First-principles data

Within r2SCAN+rVV10 and r2SCAN, RhPS4 [P-1] is found to have a frequency of the strongest IR mode of 629 1/cm, an absolute infrared intensity of the most intense band of 823 km/mol, a sum of IR intensities of 1476 km/mol and an ωLO,max of 656 1/cm.
Within DFT (r2SCAN), Y3AsS6 [Cmc21] is found to have a frequency of the strongest IR mode of 202 1/cm, an absolute infrared intensity of the most intense band of 638 km/mol, a sum of IR intensities of 4974 km/mol and an ωLO,max of 375 1/cm.
AgNiCoF6 [C2/c] was studied in r2SCAN+U and HSE06, where its frequency of the strongest IR mode equals 387 1/cm, its absolute infrared intensity of the most intense band equals 625 km/mol, its sum of IR intensities equals 2516 km/mol and its ωLO,max equals 555 1/cm.
Na2PdSe2 [Cmc2_1] was studied in DFT (r2SCAN), where its frequency of the strongest IR mode equals 230 1/cm, its absolute infrared intensity of the most intense band equals 198 km/mol, its sum of IR intensities equals 680 km/mol and its ωLO,max equals 249 1/cm.
Within r2SCAN+rVV10 and r2SCAN, Te2SO7 [Pmn2_1] is found to have a frequency of the strongest IR mode of 601 1/cm, an absolute infrared intensity of the most intense band of 1078 km/mol, a sum of IR intensities of 10116 km/mol and an ωLO,max of 1197 1/cm.
Within r2SCAN+rVV10 and r2SCAN, Mg3Al2Se6 [R3] is found to have a frequency of the strongest IR mode of 330 1/cm, an absolute infrared intensity of the most intense band of 934 km/mol, a sum of IR intensities of 3509 km/mol and an ωLO,max of 393 1/cm.
CdBeO2 [I-42d] was studied in DFT (r2SCAN), where its frequency of the strongest IR mode equals 700 1/cm, its absolute infrared intensity of the most intense band equals 1420 km/mol, its sum of IR intensities equals 2939 km/mol and its ωLO,max equals 857 1/cm.
rock-salt KBr [Fm-3m] was studied in r2SCAN+rVV10 and r2SCAN, where its frequency of the strongest IR mode equals 125 1/cm, its absolute infrared intensity of the most intense band equals 135 km/mol, its sum of IR intensities equals 135 km/mol and its ωLO,max equals 169 1/cm. Measurements on it find a zone-centre LO phonon of 163 cm⁻¹ (at 77 or 295 K).
NaLi2PO4 [Pnma] was studied in DFT (r2SCAN), where its frequency of the strongest IR mode equals 1036 1/cm, its absolute infrared intensity of the most intense band equals 720 km/mol, its sum of IR intensities equals 3911 km/mol and its ωLO,max equals 1135 1/cm.
Within r2SCAN+U and HSE06, LiSrCoF6 [P2_1/c] is found to have a frequency of the strongest IR mode of 490 1/cm, an absolute infrared intensity of the most intense band of 312 km/mol, a sum of IR intensities of 2483 km/mol and an ωLO,max of 612 1/cm.
Within DFT (r2SCAN), BaZnBe2(BO3)2F2 [P-3] is found to have a frequency of the strongest IR mode of 1250 1/cm, an absolute infrared intensity of the most intense band of 4756 km/mol, a sum of IR intensities of 10093 km/mol and an ωLO,max of 1381 1/cm.
Within r2SCAN+U and HSE06, MnTiV2O6 [P1] is found to have a frequency of the strongest IR mode of 431 1/cm, an absolute infrared intensity of the most intense band of 1625 km/mol, a sum of IR intensities of 11618 km/mol and an ωLO,max of 747 1/cm.
Within r2SCAN+rVV10 and r2SCAN, KInBr3 [P-3] is found to have a frequency of the strongest IR mode of 186 1/cm, an absolute infrared intensity of the most intense band of 108 km/mol, a sum of IR intensities of 459 km/mol and an ωLO,max of 243 1/cm.
K3AuSn4 [Pmmn] was studied in DFT (r2SCAN), where its frequency of the strongest IR mode equals 87 1/cm, its absolute infrared intensity of the most intense band equals 137 km/mol, its sum of IR intensities equals 464 km/mol and its ωLO,max equals 182 1/cm.
Within r2SCAN+U and PBEsol+U, Ba5Mo2O10 [Cc] is found to have a frequency of the strongest IR mode of 521 1/cm, an absolute infrared intensity of the most intense band of 1303 km/mol, a sum of IR intensities of 15715 km/mol and an ωLO,max of 777 1/cm.
Ta2O5 [C2] was studied in DFT (r2SCAN), where its frequency of the strongest IR mode equals 405 1/cm, its absolute infrared intensity of the most intense band equals 2171 km/mol, its sum of IR intensities equals 7476 km/mol and its ωLO,max equals 831 1/cm.
Within DFT (r2SCAN), Ga3VO7 [R3m] is found to have a frequency of the strongest IR mode of 957 1/cm, an absolute infrared intensity of the most intense band of 2740 km/mol, a sum of IR intensities of 9323 km/mol and an ωLO,max of 1042 1/cm.
GdO2 [C2/m] was studied in r2SCAN and HSE06, where its frequency of the strongest IR mode equals 263 1/cm, its absolute infrared intensity of the most intense band equals 512 km/mol, its sum of IR intensities equals 1810 km/mol and its ωLO,max equals 573 1/cm.
Within PBEsol+U, CrVO4-type vanadium(III) phosphate is found to have a frequency of the strongest IR mode of 893 1/cm, an absolute infrared intensity of the most intense band of 1468 km/mol, a sum of IR intensities of 6182 km/mol and an ωLO,max of 1143 1/cm.
BaLaCuO4 [I4mm] was studied in r2SCAN and HSE06, where its frequency of the strongest IR mode equals 234 1/cm, its absolute infrared intensity of the most intense band equals 1757 km/mol, its sum of IR intensities equals 6111 km/mol and its ωLO,max equals 618 1/cm.
Ba2CoSi2O7 [C2/c] was studied in r2SCAN+U and HSE06, where its frequency of the strongest IR mode equals 895 1/cm, its absolute infrared intensity of the most intense band equals 1492 km/mol, its sum of IR intensities equals 7332 km/mol and its ωLO,max equals 1048 1/cm.
Within DFT (r2SCAN), Mg2VO3(PO4) [Cm] is found to have a frequency of the strongest IR mode of 865 1/cm, an absolute infrared intensity of the most intense band of 1398 km/mol, a sum of IR intensities of 10103 km/mol and an ωLO,max of 1160 1/cm.
Bi12FeO20 [I222] was studied in r2SCAN+U and HSE06, where its frequency of the strongest IR mode equals 301 1/cm, its absolute infrared intensity of the most intense band equals 2882 km/mol, its sum of IR intensities equals 34994 km/mol and its ωLO,max equals 650 1/cm.
Within r2SCAN+rVV10 and r2SCAN, perrhenyl fluoride [P2/c] is found to have a frequency of the strongest IR mode of 600 1/cm, an absolute infrared intensity of the most intense band of 606 km/mol, a sum of IR intensities of 2275 km/mol and an ωLO,max of 1065 1/cm.